Calculated properties

Formula & System & Theory & ¹⁴N Fermi contact hyperfine constant [MHz] & Axial part b of the ¹⁴N hyperfine interaction (A∥ = a_iso + 2b) [MHz] & ¹⁴N quadrupole coupling constant e²qQ/h [MHz] & Integrated spin magnetization in the atom's Voronoi volume [electrons] \\
\hline
Al1 N1 & (Mg_Al + Mg_Al) complex, charge 0, spin 1, about Cs symmetry, nucleus: N with 2 Al at 1.87 Å and 2 Mg at 2.02 to 2.19 Å, with the most spin & DD-PBE0 on HSE06 geometries & 7.18 & 16.4 & 5.91 & 0.712 \\